## Ti2Ni2Pt2ZnAl in P-4m2
r2SCAN meta-GGA results
occupation n_3d per Ti atom: 2.9
barycentre of the filled part of the Ti 3d band referenced to the Fermi energy: -2.78 eV
occupation n_3d per Ni atom: 8.9
barycentre of the filled part of the Ni 3d band referenced to the Fermi energy: -1.98 eV
occupation n_5d per Pt atom: 9.0
barycentre of the filled part of the Pt 5d band referenced to the Fermi energy: -4.52 eV

## AuSb$_{2}$Te in No. 166
r²SCAN+rVV10 results
occupation n_5s per Te atom: 1.9
barycentre of the filled part of the Te 5s band referenced to the Fermi energy: -11.55 eV
occupation n_5p per Te atom: 4.1
barycentre of the filled part of the Te 5p band referenced to the Fermi energy: -3.23 eV

## barium hafnium oxide Ba$_{2}$HfO$_{4}$ in No. 55
r2SCAN meta-GGA results
occupation n_5p per Ba atom: 5.9
centre of gravity of the occupied Ba 5p states with respect to the top of the valence band: -10.56 eV
occupation n_5d per Hf atom: 1.7
centre of gravity of the occupied Hf 5d states with respect to the top of the valence band: -2.34 eV
occupation n_2p per O atom: 5.2
centre of gravity of the occupied O 2p states with respect to the top of the valence band: -1.43 eV

## Fe$_{2}$Ca$_{2}$CP$_{2}$ in No. 12
r2SCAN meta-GGA results
occupation n_3d per Fe atom: 6.9
barycentre of the filled part of the Fe 3d band referenced to the Fermi energy: -2.68 eV
occupation n_2p per C atom: 3.5
barycentre of the filled part of the C 2p band referenced to the Fermi energy: -3.43 eV
occupation n_3p per P atom: 4.2
barycentre of the filled part of the P 3p band referenced to the Fermi energy: -3.75 eV

## Sr2CoUO6 in P21/c
r²SCAN+U results
occupation n_3d per Co atom: 7.1
centre of gravity of the occupied Co 3d states with respect to the top of the valence band: -2.66 eV
occupation n_6d per U atom: 1.8
centre of gravity of the occupied U 6d states with respect to the top of the valence band: -3.84 eV
occupation n_5f per U atom: 2.4
centre of gravity of the occupied U 5f states with respect to the top of the valence band: -2.47 eV

## rubidium potassium copper chloride RbKCuCl$_{4}$ in No. 11
r²SCAN+U+rVV10 results
occupation n_4p per Rb atom: 6.0
centre of gravity of the occupied Rb 4p states with respect to the top of the valence band: -8.74 eV
occupation n_3p per K atom: 6.0
centre of gravity of the occupied K 3p states with respect to the top of the valence band: -11.51 eV
occupation n_3d per Cu atom: 9.3
centre of gravity of the occupied Cu 3d states with respect to the top of the valence band: -3.30 eV

## intermetallic LaNiCuGa$_{2}$ in No. 129
r2SCAN meta-GGA results
occupation n_5d per La atom: 2.2
barycentre of the filled part of the La 5d band referenced to the Fermi energy: -2.46 eV
occupation n_4f per La atom: 0.2
barycentre of the filled part of the La 4f band referenced to the Fermi energy: -1.65 eV
occupation n_3d per Ni atom: 8.8
barycentre of the filled part of the Ni 3d band referenced to the Fermi energy: -1.75 eV

## C10H18O2 in P21
r²SCAN+rVV10 results
occupation n_2p per C atom: 3.0
centre of gravity of the occupied C 2p states with respect to the top of the valence band: -4.20 eV
occupation n_1s per H atom: 0.7
centre of gravity of the occupied H 1s states with respect to the top of the valence band: -4.57 eV
occupation n_2p per O atom: 4.7
centre of gravity of the occupied O 2p states with respect to the top of the valence band: -3.22 eV

## intermetallic BaCaNi in No. 12
r²SCAN+rVV10 results
occupation n_5p per Ba atom: 6.0
barycentre of the filled part of the Ba 5p band referenced to the Fermi energy: -14.09 eV
occupation n_3d per Ni atom: 9.1
barycentre of the filled part of the Ni 3d band referenced to the Fermi energy: -1.60 eV

## TlMgRuF6 in Cm
r2SCAN meta-GGA results
occupation n_6s per Tl atom: 1.9
centre of gravity of the occupied Tl 6s states with respect to the top of the valence band: -4.44 eV
occupation n_6p per Tl atom: 0.4
centre of gravity of the occupied Tl 6p states with respect to the top of the valence band: -5.15 eV
occupation n_4d per Ru atom: 6.0
centre of gravity of the occupied Ru 4d states with respect to the top of the valence band: -2.37 eV

## zirconium nickel hydride Zr$_{4}$Ni$_{2}$H$_{9}$ in No. 2
r2SCAN meta-GGA results
occupation n_4d per Zr atom: 3.1
barycentre of the filled part of the Zr 4d band referenced to the Fermi energy: -3.26 eV
occupation n_3d per Ni atom: 8.8
barycentre of the filled part of the Ni 3d band referenced to the Fermi energy: -2.05 eV
occupation n_1s per H atom: 1.1
barycentre of the filled part of the H 1s band referenced to the Fermi energy: -6.46 eV

## yttrium hafnium nitride Y$_{2}$Hf$_{2}$N$_{3}$ in No. 12
r2SCAN meta-GGA results
occupation n_4d per Y atom: 1.8
barycentre of the filled part of the Y 4d band referenced to the Fermi energy: -2.75 eV
occupation n_5d per Hf atom: 2.4
barycentre of the filled part of the Hf 5d band referenced to the Fermi energy: -3.08 eV
occupation n_2p per N atom: 4.1
barycentre of the filled part of the N 2p band referenced to the Fermi energy: -4.52 eV

## lead palladium fluoride PbPdF$_{5}$ in No. 15
r2SCAN meta-GGA results
occupation n_2p per F atom: 5.6
centre of gravity of the occupied F 2p states with respect to the top of the valence band: -3.70 eV

## PbBiPuO6 in P-31c
r²SCAN+U results
occupation n_6p per Bi atom: 1.2
centre of gravity of the occupied Bi 6p states with respect to the top of the valence band: -3.66 eV
occupation n_6d per Pu atom: 1.6
centre of gravity of the occupied Pu 6d states with respect to the top of the valence band: -3.62 eV
occupation n_5f per Pu atom: 4.7
centre of gravity of the occupied Pu 5f states with respect to the top of the valence band: -1.97 eV

## barium praseodymium scandium oxide BaPr$_{2}$Sc$_{2}$O$_{7}$ in No. 136
r2SCAN meta-GGA results
occupation n_5p per Ba atom: 5.9
centre of gravity of the occupied Ba 5p states with respect to the top of the valence band: -10.64 eV
occupation n_5d per Pr atom: 1.2
centre of gravity of the occupied Pr 5d states with respect to the top of the valence band: -1.99 eV
occupation n_3d per Sc atom: 1.2
centre of gravity of the occupied Sc 3d states with respect to the top of the valence band: -2.12 eV

## C$_{11}$H$_{7}$O$_{3}$Re in No. 2
r²SCAN+rVV10 results
occupation n_5d per Re atom: 5.7
centre of gravity of the occupied Re 5d states with respect to the top of the valence band: -2.17 eV
occupation n_1s per H atom: 0.6
centre of gravity of the occupied H 1s states with respect to the top of the valence band: -5.83 eV
occupation n_2p per C atom: 2.6
centre of gravity of the occupied C 2p states with respect to the top of the valence band: -4.74 eV

## intermetallic Sc$_{5}$Cu$_{4}$In in No. 123
r2SCAN meta-GGA results
occupation n_3d per Sc atom: 1.9
barycentre of the filled part of the Sc 3d band referenced to the Fermi energy: -1.87 eV
occupation n_3d per Cu atom: 9.7
barycentre of the filled part of the Cu 3d band referenced to the Fermi energy: -3.36 eV
occupation n_5s per In atom: 1.2
barycentre of the filled part of the In 5s band referenced to the Fermi energy: -5.96 eV

## Ca2Cu3Al2 in C2/m
r2SCAN meta-GGA results
occupation n_3d per Cu atom: 9.8
barycentre of the filled part of the Cu 3d band referenced to the Fermi energy: -3.29 eV
occupation n_3p per Al atom: 3.1
barycentre of the filled part of the Al 3p band referenced to the Fermi energy: -2.51 eV

## sodium indium chloride Na$_{2}$InCl$_{5}$ in No. 63
r²SCAN+rVV10 results
occupation n_5s per In atom: 0.8
centre of gravity of the occupied In 5s states with respect to the top of the valence band: -5.92 eV
occupation n_5p per In atom: 1.4
occupation n_3p per Cl atom: 5.6
centre of gravity of the occupied Cl 3p states with respect to the top of the valence band: -1.24 eV

## intermetallic Y$_{2}$VGa$_{6}$ in No. 164
r2SCAN meta-GGA results
occupation n_4d per Y atom: 2.2
barycentre of the filled part of the Y 4d band referenced to the Fermi energy: -2.57 eV
occupation n_3d per V atom: 3.9
barycentre of the filled part of the V 3d band referenced to the Fermi energy: -1.43 eV
occupation n_4s per Ga atom: 1.1
barycentre of the filled part of the Ga 4s band referenced to the Fermi energy: -6.61 eV

## Pd5GeBi in P4/mmm
r2SCAN meta-GGA results
occupation n_6s per Bi atom: 1.7
barycentre of the filled part of the Bi 6s band referenced to the Fermi energy: -11.45 eV
occupation n_6p per Bi atom: 3.1
barycentre of the filled part of the Bi 6p band referenced to the Fermi energy: -4.40 eV

## intermetallic Sr$_{3}$In$_{2}$Ga$_{2}$ in No. 12
r2SCAN meta-GGA results
occupation n_4p per Ga atom: 2.7
barycentre of the filled part of the Ga 4p band referenced to the Fermi energy: -2.13 eV

## Y6Ru2Bi in Immm
r2SCAN meta-GGA results
occupation n_4d per Y atom: 2.0
barycentre of the filled part of the Y 4d band referenced to the Fermi energy: -1.65 eV
occupation n_4d per Ru atom: 7.5
barycentre of the filled part of the Ru 4d band referenced to the Fermi energy: -2.02 eV
occupation n_6s per Bi atom: 1.6
barycentre of the filled part of the Bi 6s band referenced to the Fermi energy: -11.46 eV

## La6Ge3S14 in P3
r2SCAN meta-GGA results
occupation n_5d per La atom: 1.7
occupation n_4f per La atom: 0.2
centre of gravity of the occupied La 4f states with respect to the top of the valence band: -2.13 eV
occupation n_4s per Ge atom: 1.4
centre of gravity of the occupied Ge 4s states with respect to the top of the valence band: -8.76 eV
occupation n_4p per Ge atom: 2.0

## C$_{8}$H$_{8}$ClNO in No. 9
r²SCAN+rVV10 results
occupation n_2p per N atom: 3.7
centre of gravity of the occupied N 2p states with respect to the top of the valence band: -6.01 eV
occupation n_3p per Cl atom: 5.1
centre of gravity of the occupied Cl 3p states with respect to the top of the valence band: -3.08 eV

## intermetallic Ag$_{5}$Zn$_{4}$In in No. 123
r2SCAN meta-GGA results
occupation n_4d per Ag atom: 9.8
barycentre of the filled part of the Ag 4d band referenced to the Fermi energy: -5.46 eV
occupation n_3d per Zn atom: 10
barycentre of the filled part of the Zn 3d band referenced to the Fermi energy: -7.90 eV
occupation n_5s per In atom: 1.3
barycentre of the filled part of the In 5s band referenced to the Fermi energy: -5.82 eV

## AsP$_{3}$ in No. 6
r²SCAN+rVV10 results
occupation n_4s per As atom: 1.7
centre of gravity of the occupied As 4s states with respect to the top of the valence band: -10.71 eV
occupation n_4p per As atom: 3.1
centre of gravity of the occupied As 4p states with respect to the top of the valence band: -4.09 eV
occupation n_3p per P atom: 3.3
centre of gravity of the occupied P 3p states with respect to the top of the valence band: -4.19 eV

## intermetallic MoCoNi$_{2}$ in No. 63
r2SCAN meta-GGA results
occupation n_4d per Mo atom: 5.4
barycentre of the filled part of the Mo 4d band referenced to the Fermi energy: -3.46 eV
occupation n_3d per Co atom: 7.8
barycentre of the filled part of the Co 3d band referenced to the Fermi energy: -2.72 eV
occupation n_3d per Ni atom: 8.8
barycentre of the filled part of the Ni 3d band referenced to the Fermi energy: -2.50 eV

## Sc2V3Ge4 in Pnma
r2SCAN meta-GGA results
occupation n_4p per Ge atom: 3.1
barycentre of the filled part of the Ge 4p band referenced to the Fermi energy: -3.23 eV

## Mg$_{3}$PN in No. 62
r2SCAN meta-GGA results
occupation n_3p per P atom: 5.0
centre of gravity of the occupied P 3p states with respect to the top of the valence band: -2.07 eV
occupation n_2p per N atom: 5.1
centre of gravity of the occupied N 2p states with respect to the top of the valence band: -2.71 eV

## Yb2OsB6 in Pbam
r2SCAN meta-GGA results
occupation n_5d per Yb atom: 2.0
barycentre of the filled part of the Yb 5d band referenced to the Fermi energy: -4.59 eV
occupation n_4f per Yb atom: 13.3
barycentre of the filled part of the Yb 4f band referenced to the Fermi energy: -1.16 eV
occupation n_5d per Os atom: 6.6
barycentre of the filled part of the Os 5d band referenced to the Fermi energy: -3.23 eV

## C$_{22}$H$_{26}$Br$_{2}$N$_{2}$O$_{2}$ in No. 2
r²SCAN+rVV10 results
occupation n_2p per N atom: 3.4
centre of gravity of the occupied N 2p states with respect to the top of the valence band: -3.74 eV
occupation n_4p per Br atom: 5.0
centre of gravity of the occupied Br 4p states with respect to the top of the valence band: -2.64 eV